DFT results

MgO, complex formed by a N substitutional on O and the Mg vacancy (N_O–V_Mg), charge -2, spin 1/2, about C4v symmetry, nucleus: Mg with 5 O at 2.05 to 2.18 Å and 1 N at 2.09 Å, 2.09 Å from the atom with the most spin, mean of 4 alike | r2SCAN on HSE06 geometries | ²⁵Mg NQCC: -6.38 MHz | integrated spin magnetization in the atom's Voronoi volume: -0.002 electrons